MoCrLaCaO6 in Pc / HSE / theoretical Eg: 1.6 eV
Cu2OF2 in Fddd / HSE / theoretical Eg: 4.1 eV
CsK2GaSb2 in Ibam / r²SCAN+rVV10 / theoretical Eg: 0.8 eV
RhCd2Li3O6 in C2/m / HSE / theoretical Eg: 0.6 eV
ZnHgCuF6 in C2/c / r²SCAN+U / theoretical Eg: 2.4 eV
Pd6Ba2GeB in R-3m / r²SCAN / theoretical Eg: 0.0 eV
NbZrO4 in C2/m / HSE / theoretical Eg: 1.1 eV
Cu2PS5 in P1 / HSE / theoretical Eg: 1.0 eV
ErTb3K4S8 in R-3m / r²SCAN+rVV10 (remark: 4f levels left out) / theoretical Eg: 2.6 eV
Mn2MgS4 in I41/amd / r²SCAN / theoretical Eg: 0.2 eV
Ga3Pt4Y2Ge in P-4m2 / r²SCAN / theoretical Eg: 0.0 eV
KMnZrSe3 in Cmcm / HSE / theoretical Eg: 0.0 eV
CeLi2F6 in P-31m / HSE / theoretical Eg: 5.1 eV
Bi2Ca2Ba2S in I4/mmm / HSE / theoretical Eg: 1.0 eV
RuCoBiSrO6 in Pc / r²SCAN+U / theoretical Eg: 1.0 eV
Cd4Se3S in Pmn21 / HSE / theoretical Eg: 1.7 eV
GeCl4 in P21/c / HSE / theoretical Eg: 5.6 eV
As2Se3 in P21/m / HSE / theoretical Eg: 1.0 eV; vs experiment: As2Se3 (amorphous): optical gap 1.8 eV (bulk glass)
NiPd2Si in Cmcm / HSE / theoretical Eg: 0.0 eV
YNd2Li3Se6 in C2/m / HSE (remark: 4f levels left out) / theoretical Eg: 2.2 eV
AmS2Cl2 in C2/m / HSE / theoretical Eg: 0.7 eV
CdCrO3 in P-1 / HSE / theoretical Eg: 2.0 eV
Na5Li3Ti5O14 in P1 / r²SCAN / theoretical Eg: 3.7 eV
Ba2Sb2Se5 in P21 / HSE / theoretical Eg: 1.5 eV
anti-Ruddlesden-Popper Sr4Sb2O in I4/mmm / HSE / theoretical Eg: 1.5 eV
VPuKBr6 in P-31c / HSE / theoretical Eg: 2.7 eV
AgSBr in C2/m / HSE / theoretical Eg: 0.0 eV
Ag6TeSe2 in C2/c / HSE / theoretical Eg: 0.0 eV
antiperovskite Ca3SbN / HSE / theoretical Eg: 1.1 eV
Tl2GeIBr3 in I4mm / r²SCAN+rVV10 / theoretical Eg: 1.1 eV
MoO(P2O7) in Pnma / HSE / theoretical Eg: 2.3 eV
UBa2Rb3Se6 in C2/m / r²SCAN+rVV10 / theoretical Eg: 1.4 eV